{"formula": "YRh2GaBC", "sg": "Fmm2", "xc": "HSE06", "average DOS within approximately ±0.4 eV of the Fermi level [states/eV per atom]": 0.227, "Γ-point frequency of the computational cell's topmost phonon branch [cm^-1]": 1086}
{"formula": "Au2P2SeS3", "sg": "Cm", "xc": "rVV10", "average DOS within approximately ±0.4 eV of the Fermi level [states/eV per atom]": 0.145, "Γ-point frequency of the computational cell's topmost phonon branch [cm^-1]": 512.4}
{"formula": "TiMo₃Si₂C₆", "sg": "P3m1", "case": "uniaxially strained by -0.75% along [0001]", "xc": "r2SCAN+rVV10", "average DOS within approximately ±0.4 eV of the Fermi level [states/eV per atom]": 0.417}
{"formula": "Mo₃SnS₇Te", "sg": "P3m1", "case": "uniaxially strained by +0.5% along [11̄00]", "xc": "HISS+SOC", "average DOS within approximately ±0.4 eV of the Fermi level [states/eV per atom]": 0.055}